Within HSE06@PBE, Cd3S2Se in No. 8 (-0.75% biaxial strain in the (100) plane) is found to have a calculated band-gap energy of 1.8 eV. RbAgI2 in No. 164 (on the lattice of RbAgBr2) was studied in DFT-PBE, where its calculated band-gap energy equals 2.5 eV. Within HSE03, TlLi3Se2 in No. 67 is found to have a calculated band-gap energy of 0.5 eV. ordered CoGe0.25Si0.75 in No. 146 (-1% uniaxial strain along [1-100]) was studied in DFT-PBEsol, where its calculated band-gap energy equals 0.0 eV. Within DFT-PBE, ordered Hg0.5Zn0.5Se in No. 186 is found to have a calculated band-gap energy of 0.0 eV. Within DFT-HSE06, TiGeSiO6 in No. 3 is found to have a calculated band-gap energy of 6.0 eV. GaAl6N7 in No. 160 (-0.5% biaxial strain in the (0001) plane) was studied in DFT-PBE, where its calculated band-gap energy equals 2.8 eV. Experiment gives WSi2 (hexagonal, P6222) a band gap of 0.4 eV (film, thermal gap from intrinsic region above 800 K, metastable phase, sheet resistivity vs temperature). hexagonal WSi2 in P6222 (+2.4% biaxial strain in the (0001) plane) was studied in PW91, where its calculated band-gap energy equals 0.0 eV. Within HSEsol, Sc2InN3 in No. 139 is found to have a calculated band-gap energy of 1.6 eV. YSc2N3 in No. 123 (+0.75% biaxial strain in the (100) plane) was studied in DFT-HSE06, where its calculated band-gap energy equals 0.9 eV. RhH3 in R-3c was studied in TPSS, where its calculated band-gap energy equals 0.3 eV. Within B3LYP, RbOH in No. 11 (+1.6% biaxial strain in the (001) plane, other dimensions held) is found to have a calculated band-gap energy of 4.8 eV. A two-dimensional (2D) nanosheet of In2GaSe2S was studied in HSE06@PBE, where its calculated band-gap energy equals 2.4 eV. GeSi2 in No. 164 (-2.4% biaxial strain in the (0001) plane) was studied in GW (G0W0@PBE), where its calculated band-gap energy equals 0.6 eV. Sr2HfSnO6 in No. 83 was studied in TPSS, where its calculated band-gap energy equals 3.4 eV. Within DFT-PBEsol, Ruddlesden–Popper Li2SrNb2O7 in No. 139 (-1.5% biaxial strain in the (001) plane) is found to have a calculated band-gap energy of 1.5 eV. Within TASK, B3Sb2As in No. 44 is found to have a calculated band-gap energy of 1.0 eV. Within DFT-PBE, Li2TiO3 in No. 71 is found to have a calculated band-gap energy of 2.1 eV. TiTa2Nb3N6 in No. 156 (-1.6% biaxial strain in the (0001) plane) was studied in DFT-r2SCAN, where its calculated band-gap energy equals 0.0 eV. Within PBE0, KNbO3 in No. 221 is found to have a calculated band-gap energy of 3.5 eV. Experiment gives SiO2 (P3221) a band gap of 9.0 eV (quartz, approximate). α-quartz SiO2 in P3221 was studied in GW (G0W0@PBE), where its calculated band-gap energy equals 8.8 eV. WCrAs2Cl2 in No. 187 was studied in DFT-r2SCAN, where its calculated band-gap energy equals 0.0 eV. Ti3Ta2Al11 in P4mm (+1.2% uniaxial strain along [100]) was studied in DFT-PBE, where its calculated band-gap energy equals 0.0 eV. ordered BaZr0.5Hf0.5O3 in No. 123 was studied in DFT-PBEsol, where its calculated band-gap energy equals 3.3 eV.